First-principles data

r2SCAN+rVV10 gives Zr(NMe2)4 adsorbed on fluorinated anatase TiO2(101), with 5.2 terminal F and 5.2 bridging F per nm² (coverage 0.86 per nm², intact) (remark: the gap nearly closes, so it's sensitive to the cell and method; at best metastable, as a reacted form is lower in r2SCAN+rVV10) a d_min(Zr_ads-F_surf) of 2.20 Å and a largest change in Zr–N bond distance upon adsorption of 0.120 Å. r2SCAN predicts that an O atom (bonded to 1 In and 2 Ga; 2.85 Å from the defect) at an O vacancy holding one H (charge +1; as H on metal; the missing O was bonded to 2 In and 2 Ga; nearest metals Ga at 2.1 Å, In at 2.2 Å, Ga at 2.4 Å, In at 2.9 Å and In at 3.4 Å) in amorphous In-Ga oxide (In:Ga = 1:1) (remark: such values missed their lab check; a learned potential made the glass; the structure isn't a minimum in HSE06) has a ¹⁷O quadrupolar coupling constant C_Q of 5.87 MHz and an asymmetry η_Q of the quadrupole coupling tensor of 0.75. rev-vdW-DF2 gives the dissociation of adsorbed PF3 into adsorbed PF2 and F on Ni/Si-terminated NiSi(010) (b < a < c setting) (remark: this method missed its lab check) a transition-state energy relative to the adsorbed reactant of 0.46 eV and a TS energy vs. gas-phase reactant of -0.58 eV. r2SCAN on r2SCAN+rVV10 geometries gives an O atom (in C4CrO4; bonded to C; one of 3 alike) of reacted Cr(CO)6 (split into C4CrO4 (on Ir), CO2 (with O from the slab, with no bond to the surface) and CO (on Ir)) on Ir(111)-(2×2) with 0.25 ML of O in fcc sites (coverage 0.98 per nm²) (remark: other products may be lower) a Bader effective charge of oxygen in the ground state of -1.13 e, a Bader charge of O with the core hole (hole charge included) of -0.71 e, a change in adsorbate Bader electron population from the ground state to the core-hole state (overestimates electron transfer) of 0.81 and an initial-state O 1s CLS range over like atoms (max − min) of 0.30 eV. r2SCAN+rVV10 gives the reaction O-H* + SiMe3(NHSiMe3) + MeNH2 → O-SiMe3* + SiMe3(NH2) + MeNH2 (first ligand exchange) on α-cristobalite SiO2(101) with 4.9 single silanols per nm² (1.63 nm² cell) (remark: this method missed its lab check on barriers; a higher saddle may lie on the way; a lower path may exist; the saddle covers only a later part of the step) a ΔE‡ relative to the adsorbed reactants of 0.88 eV, a saddle-point energy relative to the reactant asymptote of -0.90 eV and an overall activation energy (maximum energy increase from any state to any later state, including desorption) of 1.04 eV. r2SCAN+rVV10 gives Cl on an outer site of S in free-standing monolayer TiS3 (remark: not checked against measurements) an E_f (q = 0) relative to Cl2 gas and α-S of 0.18 eV. LAK with a full core hole on r2SCAN geometries predicts that an O atom (neighbours Zn at 1.86 Å (which has 4 O), Zn at 1.88 Å (4 O), Zn at 1.91 Å (4 O)) in amorphous Ga-Zn oxide (Ga:Zn = 1:2) (defect-free, quenched sample 5, 1 eV broadening, energy scale calibrated to ZnO's measured peak) (remark: such values missed their lab check; a learned potential made the glass) has an energy position of peak 5 of 5 in the O K-edge X-ray absorption near-edge structure of 546.4 eV. r2SCAN gives Ga-substituted InP (F-43m, In-site dopant fraction 6.25%, dopant concentration 1.2×10²¹ cm⁻³) (periodic array of neutral dopants, at the undoped r2SCAN+rVV10 lattice, no spin-orbit coupling) (remark: not checked against measurements) an Ω_cell × rms electron–dopant matrix element M_kk′ for k and k′ 1.07 Å⁻¹ apart at 0.81 eV from the band edge of 30 eV Å³. r2SCAN with HSE06 band edges gives Si on Zn's site in MgZnO2 (Pmc21) (an ordered alloy, in the growth that favours it most, with chemical potentials relative to the elements of -3.1 eV for Si and 0 eV for Zn) (remark: the host itself is unstable; the chemical potentials are unsure; not checked against measurements) a formation energy at the VBM for charge state +2 of -4.69 eV and an energy of defect formation with the Fermi level at the gap centre of -0.83 eV. r2SCAN gives a Ga atom (bonded to 4 O; 2.65 Å from the defect) at an O vacancy with one H 2.2 Å away (charge -1; as H on metal; the missing O was bonded to 2 Ga and 1 Zn; the metals nearest to the vacant site are Ga at 1.2 Å, Zn at 1.9 Å, Ga at 2.4 Å, Ga at 2.7 Å and Zn at 3.1 Å) in amorphous gallium-zinc oxide (2:1 Ga:Zn) (remark: not checked against measurements; a learned potential made the glass; metals trap two of the electrons; without the cell's charged background, about 0.2 eV higher per unit of positive charge; with the core hole its sign may differ) a Ga 1s binding energy shift in the initial-state approximation, relative to the Ga mean in the pristine film of 0.04 eV and a Ga 1s binding energy shift without final-state effects, relative to the same atom in the absence of the defect of 0.21 eV. binary-encounter-Bethe (BEB) theory on Hartree-Fock orbitals with an ωB97M-V threshold gives gaseous FeCpMe(CO) (name: carbonyl(cyclopentadienyl)(methyl)iron) (remark: not checked against measurements) a total cross section for ionization by electron impact at 8 eV of 0.0376 Å² and a total cross section for ionization by electron impact at 12 eV of 1.54 Å². r2SCAN on HSE06 geometries predicts that C incorporated on the O sublattice paired with N incorporated on the O sublattice in ferroelectric orthorhombic hafnium oxide (charge 0, spin 1/2, on the O site with 4 Hf at a mean 2.18 Å and the O site with 4 Hf at a mean 2.18 Å, about C1 symmetry, nucleus: C with 1 N at 1.45 Å and 4 Hf at 2.18 to 2.57 Å, part of the defect and with the most spin) (remark: the electron may be partly the host's own; in a test radical the isotropic part was over 25% off the all-electron value) has an A_iso(¹³C) of 90.8 MHz and a ¹³C anisotropic hyperfine parameter b (A∥ = a + 2b) of 53.8 MHz. RPBE//r2SCAN+rVV10 gives the reaction N-H* + Sn(tBu)(NMe2)3 → N-Sn(tBu)(NMe2)2* + HNMe2 (first ligand exchange) on β-Si3N4(0001) with 6.0 NH2 and 6.0 NH per nm² (1.50 nm² cell) (remark: r2SCAN+rVV10 missed its lab check on barriers) a ΔE‡ relative to the adsorbed reactants of 1.98 eV, a saddle-point energy relative to the reactant asymptote of 2.41 eV and a back-reaction barrier from the surface-bound products of 0.03 eV. RPBE gives Te solute atom at a CSL interface of Cu(111) and Ru(0001) (one solute atom per 0.72 nm², matched at 13:12 surface cells, rotated by 16.1°, Ru strained by -2.7% and -2.7%) (remark: the same calculation in r2SCAN missed its lab check; an idealized interface, with no sites tried inside the Ru; the conductor would break within itself first) a free-surface minus interface segregation energy per solute atom (Rice-Wang, negative = embrittling), with the solute on the Cu fracture surface of -1.74 eV. HSE06 ΔSCF on r2SCAN+rVV10 geometries gives an F atom (bonded to 3 Y of the surface) of reacted MoF6 (split into F5Mo (on O and Y) and F (on Y)) on clean bixbyite Y2O3(111) surface (coverage 0.52 per nm²) (remark: not checked against measurements; other products may be lower) a F 1s binding energy minus that of F bonded to Mo in gaseous MoF6 of -4.60 eV. transition-state theory on r2SCAN+rVV10 predicts that the reaction Si-C + H2S → Si-SH + H-C of one molecule with one Si-C bond in organosilicate glass (SiCOH) with 25% of its bridges as Si-CH2-Si (Si32C16O48H32 model) (at one 1.86 Å bond picked as typical, with the attacked Si bonded to 2 O and 2 C, and the leaving C to 2 H and 2 Si at angles of 107°, 110° and 115° to the bond) (remark: not checked against measurements; the glass is a bond-switching model; may be several orders of magnitude too high; no tunnelling or back reaction) has a log₁₀ k (k in s⁻¹, from the reactant complex, 25 °C) of -38.6 and a log10 of the reaction rate per bond in s⁻¹ at 25 °C, in equilibrium with the gas at 1 bar of -38.8. G0W0@ωB97X-D3(BJ)//ωB97X-D3(BJ) predicts that gaseous Al(SiH3)Cl (name: chloro(silyl)aluminium) (remark: not checked against measurements) has a binding energy of occupied level 1 counted down from the HOMO, degenerate levels counted once of 7.9 eV, a binding energy of occupied level 2 counted down from the HOMO, degenerate levels counted once of 10.5 eV, a binding energy of occupied level 3 counted down from the HOMO, degenerate levels counted once of 11.2 eV, a binding energy of occupied level 4 counted down from the HOMO, degenerate levels counted once of 12.0 eV, a binding energy of occupied level 5 counted down from the HOMO, degenerate levels counted once of 12.8 eV and a binding energy of occupied level 6 counted down from the HOMO, degenerate levels counted once of 14.1 eV. HSE06-D3(BJ)//r2SCAN+rVV10 gives the etch step (*Si)2(*SiH)SiH + F2(g) → (*Si)(*SiH)SiHF + *SiF (F2 breaking the Si-Si back bond; biaxially strained by -2%) on (2×1)-reconstructed Si(100) surface with each dimer atom capped by a single H (1.14 nm² cell) (remark: its k-points omit Γ, so the gap may be too wide) a calculated HOMO–LUMO gap of the thin slab before the step, including surface states of 2.12 eV, an E_HOMO − E_vac of the slab before reaction of -5.30 eV, an E_LUMO (slab, before reaction, vs. vacuum) of -3.18 eV, a calculated HOMO–LUMO gap of the thin slab after the step (including surface states, any gaseous product removed) of 2.13 eV, a position of the slab's highest occupied electronic level after the step and loss of any gaseous product (vacuum level set to zero) of -5.62 eV and a vacuum-referenced energy of the slab's lowest unoccupied state after reaction and desorption of any volatile product of -3.49 eV. r2SCAN+rVV10 gives Sr/Ti co-doped rocksalt AlN with 8.33% Sr and 8.33% Ti on the cation sites (stress-free, one quasi-random Al40Sr4Ti4N48 cell) (remark: not checked against measurements) an a-axis length of 4.190 Å. RPBE//rev-vdW-DF2 predicts that the CCCHCC adsorbate on the CoAl(110) slab with mixed Al–Co termination and a pre-existing O adlayer of 4.4 atoms/nm² (0.91 nm² cell) (remark: the same calculation in rev-vdW-DF2 missed its lab check on clean surfaces; the layer rearranges into a lower form than its reference) has a formation energy relative to CH4(g) and H2(g) of 8.51 eV and a ΔE_ads relative to the clean surface (positive = weaker adsorption) of 0.05 eV. ωB97M-V/C-PCM//B3LYP-D4 gives the aqueous reaction H3PO4 + C6H10O3Si2 (SMILES O[Si](O)(O[SiH3])c1ccccc1) → C6H9O6PSi (SMILES O=P(O)(O)O[Si](O)(O)c1ccccc1) + SiH3(OH) (undissociated molecules at 1 mol/L in pure water, no explicit solvent) (remark: checked against only a few measurements) a Gibbs free energy of reaction at 25 °C of 12.2 kJ/mol. RPBE on rescaled r2SCAN geometries predicts that a free-standing 1.16 nm thick (010) film of Cu3Al (Pmmn) (with the a axis shorter than b, 9 atomic layers, both faces Al/Cu-terminated) has a DOS at E_F of 0.283 states/(eV atom). PBEsol predicts that tetragonal (P42/nmc) Hf0.5Zr0.5O2 with La on 9.38% of the cation sites and P on 9.38% of the cation sites (stress-free, one quasi-random Hf13Zr13La3P3O64 cell) (remark: not checked against measurements; the tetragonal cell is distorted, and is tetragonal only on average) has an orientationally averaged ε_∞ of 5.05. optB88-vdW on rev-vdW-DF2 geometries gives an ordered monolayer of the thiol C8H18S (R-SH → RS* + ½ H2, R = octyl) on clean Ru(10-10) single-crystal surface (3.49 molecules per nm², 2 per cell) (remark: this kind of calculation missed its lab check; such changes were mostly too negative; noisy by about 0.05 eV) a WF shift vs. uncoated substrate of -0.89 eV.